crystal  system  theory  remark  result
reaction Ni(dmap)2* → Ni(CH3N(CH3)CHCH(CH3)O)(dmap)* + H* on Si-terminated NiSi2(111)  dmap: 1-dimethylamino-2-propoxide  rev-vdW-DF2  this method puts whole depositions too far uphill  reaction energy (each species adsorbed separately) -1.54 eV
Si0.5Ge0.5(100)-(2×1) slab with one H adsorbed on each atom of the surface dimers  tetrakis(dimethylamido)hafnium adsorbed, supercell area of 1.22 nm²  transition-state theory on optB88-vdW//r2SCAN+rVV10  not checked against measurements; one random arrangement of the alloy  log10 of the rate constant of molecular desorption in s⁻¹ (150 °C) 9.8; log10 of the rate constant of molecular desorption in s⁻¹ (250 °C) 11.6; log10 of the rate constant of molecular desorption in s⁻¹ (350 °C) 12.7
high-temperature Ir2LaSi2  r2SCAN-optimized geometry  r2SCAN + Boltzmann transport with a constant mean free path  this method missed its lab check; so anisotropic that a polycrystal's value can lie far from the mean  apparent carrier density from the size of the mean Hall coefficient at 295 K 2.45 ×10²² cm⁻³; Hall mobility at 295 K per nm of mean free path 1.70 cm²/(V s)
amorphous InGaZnO_x (In/Ga/Zn molar ratio 10/1/1)  In atom (bonded to 6 O; to 5 O without the defect; 1.65 Å from the defect) at an O vacancy (charge +2; the missing O was bonded to 3 In; nearest metals In at 1.7 Å, In at 2.3 Å, In at 2.4 Å, In at 3.1 Å and In at 3.3 Å)  r2SCAN meta-GGA  not checked against measurements; a learned potential made the glass; includes a lasting rearrangement of the glass; without the cell's charged background, about 0.2 eV higher per unit of positive charge; with the core hole its sign may differ  initial-state In 1s binding-energy shift (relative to its element's mean in the defect-free film) 0.07 eV; initial-state In 1s binding-energy shift (relative to the same atom without the defect) 0.21 eV